Computed values

| compound | space group | case | functional | result |
|---|---|---|---|---|
| WNbO$_4$ | Cmmm, no. 65 | - | r2SCAN meta-GGA | minimum ħω_p over polarizations 3.05 eV; plasma frequency anisotropy ω$_p$,mid/ω$_p$,max along the principal axes 0.67; solar absorptance of a flat surface 46 %; visible light transmittance of a film 10 nm thick 74 %; plasmonic quality factor −ε$_1$/ε$_2$ at 633 nm 1.42; R(633 nm) 50 % |
| Y$_4$ON$_3$ | Pm$\bar{3}$m, no. 221 | - | r2SCAN meta-GGA | minimum ħω_p over polarizations 4.41 eV; plasma frequency anisotropy ω$_p$,mid/ω$_p$,max along the principal axes 1; solar absorptance of a flat surface 50 %; visible light transmittance of a film 10 nm thick 93 %; plasmonic quality factor −ε$_1$/ε$_2$ at 633 nm 0.00; R(633 nm) 3 % |
| Sc3O4 | Pm-3m | - | r2SCAN meta-GGA | minimum ħω_p over polarizations 4.48 eV; plasma frequency anisotropy ω$_p$,mid/ω$_p$,max along the principal axes 1; solar absorptance of a flat surface 42 %; visible light transmittance of a film 10 nm thick 93 %; plasmonic quality factor −ε$_1$/ε$_2$ at 633 nm 1.72; R(633 nm) 60 % |
| Cs$_7$B$_{12}$H$_{12}$ | R$\bar{3}$m, no. 166 | wavelength: 555, thickness: 200 | r2SCAN meta-GGA | minimum ħω_p over polarizations 1.18 eV; plasma frequency anisotropy ω$_p$,mid/ω$_p$,max along the principal axes 1; energy width ΔE of the transparent range above the lowest plasmon resonance 0.00 eV; R(555 nm) 6 %; plasmonic quality factor −ε$_1$/ε$_2$ at 555 nm 0.00; perceptual lightness L* 32 |
| AlMgBi$_2$La$_2$Sr$_5$O$_9$ | Cmmm, no. 65 | - | r2SCAN meta-GGA | minimum ħω_p over polarizations 0.00 eV; plasma frequency anisotropy ω$_p$,mid/ω$_p$,max along the principal axes 1; solar absorptance of a flat surface 56 %; visible light transmittance of a film 10 nm thick 96 %; plasmonic quality factor −ε$_1$/ε$_2$ at 633 nm 0.00; R(633 nm) 39 % |
| Zr$_2$MgN$_3$ | Cmmm, no. 65 | - | r2SCAN meta-GGA | minimum ħω_p over polarizations 4.86 eV; plasma frequency anisotropy ω$_p$,mid/ω$_p$,max along the principal axes 0.90; solar absorptance of a flat surface 49 %; visible light transmittance of a film 200 nm thick 9 %; plasmonic quality factor −ε$_1$/ε$_2$ at 555 nm 0.00; R(555 nm) 11 % |
| Nb$_2$ON$_2$F | Fmmm, no. 69 | - | r2SCAN meta-GGA | minimum ħω_p over polarizations 0.74 eV; plasma frequency anisotropy ω$_p$,mid/ω$_p$,max along the principal axes 0.20; solar absorptance of a flat surface 70 %; visible light transmittance of a film 10 nm thick 79 %; plasmonic quality factor −ε$_1$/ε$_2$ at 633 nm 0.00; R(633 nm) 18 % |
| Ga$_4$In$_8$Bi$_4$O$_{21}$ | Cm, no. 8 | wavelength: 633, thickness: 10 | r2SCAN meta-GGA | minimum ħω_p over polarizations 0.14 eV; plasma frequency anisotropy ω$_p$,mid/ω$_p$,max along the principal axes 1; energy width ΔE of the transparent range above the lowest plasmon resonance 0.24 eV; R(633 nm) 7 %; plasmonic quality factor −ε$_1$/ε$_2$ at 633 nm 0.00; perceptual lightness L* 46 |
| Li2Ti3O6 | Fddd | - | r2SCAN meta-GGA | minimum ħω_p over polarizations 1.32 eV; plasma frequency anisotropy ω$_p$,mid/ω$_p$,max along the principal axes 0.96; solar absorptance of a flat surface 61 %; visible light transmittance of a film 200 nm thick 56 %; plasmonic quality factor −ε$_1$/ε$_2$ at 555 nm 0.00; R(555 nm) 5 % |
| LiHfS2 | Fd-3m | - | r2SCAN meta-GGA | minimum ħω_p over polarizations 3.82 eV; plasma frequency anisotropy ω$_p$,mid/ω$_p$,max along the principal axes 1; solar absorptance of a flat surface 58 %; visible light transmittance of a film 10 nm thick 92 %; plasmonic quality factor −ε$_1$/ε$_2$ at 633 nm 0.00; R(633 nm) 11 % |
| YCa$_4$O$_5$ | I4/m, no. 87 | - | r2SCAN meta-GGA | minimum ħω_p over polarizations 3.56 eV; plasma frequency anisotropy ω$_p$,mid/ω$_p$,max along the principal axes 0.92; solar absorptance of a flat surface 48 %; visible light transmittance of a film 10 nm thick 97 %; plasmonic quality factor −ε$_1$/ε$_2$ at 633 nm 0.70; R(633 nm) 42 % |
| Hg$_2$TeF$_5$ | Cm, no. 8 | - | r2SCAN meta-GGA | minimum ħω_p over polarizations 0.24 eV; plasma frequency anisotropy ω$_p$,mid/ω$_p$,max along the principal axes 0.05; solar absorptance of a flat surface 64 %; visible light transmittance of a film 10 nm thick 98 %; plasmonic quality factor −ε$_1$/ε$_2$ at 633 nm 0.00; R(633 nm) 38 % |
| Bi$_2$SnNa$_3$ | Imma, no. 74 | - | r2SCAN+rVV10 | minimum ħω_p over polarizations 2.30 eV; plasma frequency anisotropy ω$_p$,mid/ω$_p$,max along the principal axes 0.96; solar absorptance of a flat surface 36 %; visible light transmittance of a film 10 nm thick 45 %; plasmonic quality factor −ε$_1$/ε$_2$ at 1064 nm 0.00; R(1064 nm) 68 % |
| Nd$_3$CaTe$_4$ | Pm$\bar{3}$m, no. 221 | - | r2SCAN meta-GGA | minimum ħω_p over polarizations 4.90 eV; plasma frequency anisotropy ω$_p$,mid/ω$_p$,max along the principal axes 1; solar absorptance of a flat surface 51 %; visible light transmittance of a film 200 nm thick 12 %; plasmonic quality factor −ε$_1$/ε$_2$ at 555 nm 0.00; R(555 nm) 7 % |
| Sn$_2$SbO$_6$ | P4$_2$/mnm, no. 136 | - | r2SCAN meta-GGA | minimum ħω_p over polarizations 2.45 eV; plasma frequency anisotropy ω$_p$,mid/ω$_p$,max along the principal axes 1; solar absorptance of a flat surface 74 %; visible light transmittance of a film 10 nm thick 79 %; plasmonic quality factor −ε$_1$/ε$_2$ at 633 nm 0.00; R(633 nm) 16 % |
| Be$_5$Si$_3$ | Cmcm, no. 63 | wavelength: 633, thickness: 10 | r2SCAN meta-GGA | minimum ħω_p over polarizations 2.68 eV; plasma frequency anisotropy ω$_p$,mid/ω$_p$,max along the principal axes 0.85; R(633 nm) 43 %; plasmonic quality factor −ε$_1$/ε$_2$ at 633 nm 0.00; perceptual lightness L* 72; CIELAB red–green component 1 |
| (NH4)4NbW4O15 | P-4 | - | r2SCAN meta-GGA | minimum ħω_p over polarizations 3.56 eV; plasma frequency anisotropy ω$_p$,mid/ω$_p$,max along the principal axes 0.78; solar absorptance of a flat surface 48 %; visible light transmittance of a film 10 nm thick 96 %; plasmonic quality factor −ε$_1$/ε$_2$ at 633 nm 0.48; R(633 nm) 34 % |
| CaZr2N3 | P-3m1 | wavelength: 633, thickness: 10 | DFT (PBEsol) | minimum ħω_p over polarizations 3.01 eV; plasma frequency anisotropy ω$_p$,mid/ω$_p$,max along the principal axes 1; energy width ΔE of the transparent range above the lowest plasmon resonance 0.00 eV; R(633 nm) 14 %; plasmonic quality factor −ε$_1$/ε$_2$ at 633 nm 0.00; perceptual lightness L* 52 |
| Mo$_2$C$_8$O$_2$NCl$_2$F$_2$ | Amm2, no. 38 | - | r2SCAN meta-GGA | minimum ħω_p over polarizations 0.09 eV; plasma frequency anisotropy ω$_p$,mid/ω$_p$,max along the principal axes 0.43; solar absorptance of a flat surface 62 %; visible light transmittance of a film 10 nm thick 92 %; plasmonic quality factor −ε$_1$/ε$_2$ at 633 nm 0.49; R(633 nm) 43 % |
| Cu$_8$Li$_4$GeSi$_3$ | Pm$\bar{3}$m, no. 221 | - | r2SCAN meta-GGA | minimum ħω_p over polarizations 7.36 eV; plasma frequency anisotropy ω$_p$,mid/ω$_p$,max along the principal axes 1; solar absorptance of a flat surface 29 %; visible light transmittance of a film 10 nm thick 72 %; plasmonic quality factor −ε$_1$/ε$_2$ at 633 nm 2.31; R(633 nm) 71 % |
| LaB2C2 | P4/mbm | - | r2SCAN meta-GGA | minimum ħω_p over polarizations 3.60 eV; plasma frequency anisotropy ω$_p$,mid/ω$_p$,max along the principal axes 1; solar absorptance of a flat surface 56 %; visible light transmittance of a film 10 nm thick 61 %; plasmonic quality factor −ε$_1$/ε$_2$ at 633 nm 0.00; R(633 nm) 26 % |
| W$_3$O$_8$ | Pbam, no. 55 | - | r2SCAN meta-GGA | minimum ħω_p over polarizations 0.83 eV; plasma frequency anisotropy ω$_p$,mid/ω$_p$,max along the principal axes 0.28; solar absorptance of a flat surface 48 %; visible light transmittance of a film 200 nm thick 2 %; plasmonic quality factor −ε$_1$/ε$_2$ at 555 nm 1.49; R(555 nm) 46 % |
| Ta$_3$SeS$_8$ | P2$_1$/m, no. 11 | - | r2SCAN meta-GGA | minimum ħω_p over polarizations 1.11 eV; plasma frequency anisotropy ω$_p$,mid/ω$_p$,max along the principal axes 0.43; solar absorptance of a flat surface 55 %; plasmonic quality factor −ε$_1$/ε$_2$ at 1064 nm 2.29; R(1064 nm) 44 %; difference in reflectivity between polarization directions at a wavelength of 1064 nm 78 points |
| Mo2C8O2NCl4 | Amm2 | - | r2SCAN meta-GGA | minimum ħω_p over polarizations 0.15 eV; plasma frequency anisotropy ω$_p$,mid/ω$_p$,max along the principal axes 0.31; solar absorptance of a flat surface 65 %; visible light transmittance of a film 10 nm thick 82 %; plasmonic quality factor −ε$_1$/ε$_2$ at 633 nm 0.00; R(633 nm) 35 % |